Simulation summary

[RPBE on r2SCAN geometries] amorphous Ni60Nb40 with one Nb atom replaced by Mg, avg. over sites (remark: not checked against measurements; a learned potential made the glass; only 2 sites gave a value; sites were chosen for an easy hop of the host's atom): binding energy to a neighbouring Nb vacancy (positive if they attract) = 0.04 eV, barrier to hop into a neighbouring Nb vacancy = 0.37 eV